r2SCAN predicts that a hafnium self-interstitial (Hf_i) in monoclinic hafnium dioxide (q = +4) (remark: such values missed their lab check, which had only other elements; the frozen core may make Hf's shifts 10 to 20% too large) has an initial-state Hf 4f core-level shift ΔEB with respect to the perfect crystal for the atom at 3.3 Å from the defect centre of 0.94 eV.
r2SCAN predicts that the carbon–vacancy complex (C_O–Vac_O) in HZO (Pc) (polar orthorhombic phase, alternating Hf and Zr (001) planes, charge state 0, at the O site coordinated by 2 Zr (2.03–2.16 Å) and 1 Hf (2.13 Å) and the O site coordinated by 2 Zr (2.04–2.16 Å) and 1 Hf (2.13 Å)) (remark: such values missed their lab check, which had only other elements) has an initial-state Hf 4f core-level shift ΔEB with respect to the perfect crystal for the atom at 4.9 Å from the defect centre of 0.24 eV.